At the a collision-limit estimate on ωB97M-V//PBE0-D3(BJ) level, the gas-phase reaction SiH2(PH3) → SiH2 + PH3 (remark: not checked against measurements) shows a log10 of an upper bound on the high-pressure rate constant in s⁻¹ (200 °C) of 6.4, a log10 of an upper bound on the high-pressure rate constant in s⁻¹ (300 °C) of 8.2 and a log10 of an upper bound on the high-pressure rate constant in s⁻¹ (400 °C) of 9.5. At the a collision-limit estimate on ωB97M(2)//PBE0-D3(BJ) level, the gas-phase reaction ReEt(CO)5 → ReEt(CO)4 + CO (remark: not checked against measurements) shows a log10 of an upper bound on the high-pressure rate constant in s⁻¹ (200 °C) of 4.3, a log10 of an upper bound on the high-pressure rate constant in s⁻¹ (300 °C) of 6.5 and a log10 of an upper bound on the high-pressure rate constant in s⁻¹ (400 °C) of 8.1. According to a collision-limit estimate on ωB97M-V//PBE0-D3(BJ), the gas-phase reaction Se(SiMe3)Cl → SeCl + SiMe3 (remark: not checked against measurements) has a log10 of an upper bound on the high-pressure rate constant in s⁻¹ (200 °C) of -18.4, a log10 of an upper bound on the high-pressure rate constant in s⁻¹ (300 °C) of -12.0 and a log10 of an upper bound on the high-pressure rate constant in s⁻¹ (400 °C) of -7.6. At the a collision-limit estimate on r2SCAN-D4//PBE0-D3(BJ) level, the gas-phase reaction Fe(C4H6)(CO)3 → Fe(C4H6)(CO)2 + CO (C4H6: butadiene) (remark: not checked against measurements; a ground state's spin is unsure) shows a log10 of an upper bound on the high-pressure rate constant in s⁻¹ (200 °C) of -4.4, a log10 of an upper bound on the high-pressure rate constant in s⁻¹ (300 °C) of -0.2 and a log10 of an upper bound on the high-pressure rate constant in s⁻¹ (400 °C) of 2.7. At the a collision-limit estimate on r2SCAN-D4//PBE0-D3(BJ) level, the gas-phase reaction HfF4(C2H4) → HfF4 + C2H4 (remark: not checked against measurements) shows a log10 of an upper bound on the high-pressure rate constant in s⁻¹ (200 °C) of 12.7. At the a collision-limit estimate on CCSD(T)//PBE0-D3(BJ) level, the gas-phase reaction SiF2Cl2 → SiFCl2 + F (remark: not checked against measurements) shows a log10 of an upper bound on the high-pressure rate constant in s⁻¹ (200 °C) of -55.0, a log10 of an upper bound on the high-pressure rate constant in s⁻¹ (300 °C) of -42.3 and a log10 of an upper bound on the high-pressure rate constant in s⁻¹ (400 °C) of -33.4. At the a collision-limit estimate on ωB97M(2)//PBE0-D3(BJ) level, the gas-phase reaction FeCl3 → FeCl2 + Cl (remark: not checked against measurements) shows a log10 of an upper bound on the high-pressure rate constant in s⁻¹ (200 °C) of -9.2, a log10 of an upper bound on the high-pressure rate constant in s⁻¹ (300 °C) of -4.8 and a log10 of an upper bound on the high-pressure rate constant in s⁻¹ (400 °C) of -1.7. According to a collision-limit estimate on CCSD(T)//PBE0-D3(BJ), the gas-phase reaction BH2I → BH2 + I (remark: not checked against measurements) has a log10 of an upper bound on the high-pressure rate constant in s⁻¹ (200 °C) of -23.3, a log10 of an upper bound on the high-pressure rate constant in s⁻¹ (300 °C) of -16.4 and a log10 of an upper bound on the high-pressure rate constant in s⁻¹ (400 °C) of -11.5. According to a collision-limit estimate on ωB97M(2)//PBE0-D3(BJ), the gas-phase reaction Zr(OSiMe3)4 → Zr(OSiMe3)3 + OSiMe3 (remark: not checked against measurements) has a log10 of an upper bound on the high-pressure rate constant in s⁻¹ (200 °C) of -41.4, a log10 of an upper bound on the high-pressure rate constant in s⁻¹ (300 °C) of -30.5 and a log10 of an upper bound on the high-pressure rate constant in s⁻¹ (400 °C) of -22.8. According to a collision-limit estimate on PBE0-D3(BJ), the gas-phase reaction MnCp(CO)2(PEt3) → MnCp(CO)2 + PEt3 (remark: not checked against measurements; a ground state's spin is unsure) has a log10 of an upper bound on the high-pressure rate constant in s⁻¹ (200 °C) of -0.7, a log10 of an upper bound on the high-pressure rate constant in s⁻¹ (300 °C) of 3.2 and a log10 of an upper bound on the high-pressure rate constant in s⁻¹ (400 °C) of 6.0. According to a collision-limit estimate on PBE0-D3(BJ), the gas-phase reaction InH2Et → InH2 + Et (remark: not checked against measurements) has a log10 of an upper bound on the high-pressure rate constant in s⁻¹ (200 °C) of -7.4, a log10 of an upper bound on the high-pressure rate constant in s⁻¹ (300 °C) of -2.9 and a log10 of an upper bound on the high-pressure rate constant in s⁻¹ (400 °C) of 0.2. According to a collision-limit estimate on ωB97M-V//PBE0-D3(BJ), the gas-phase reaction InH2Ph → InH2 + Ph (remark: not checked against measurements) has a log10 of an upper bound on the high-pressure rate constant in s⁻¹ (200 °C) of -16.7, a log10 of an upper bound on the high-pressure rate constant in s⁻¹ (300 °C) of -10.6 and a log10 of an upper bound on the high-pressure rate constant in s⁻¹ (400 °C) of -6.4.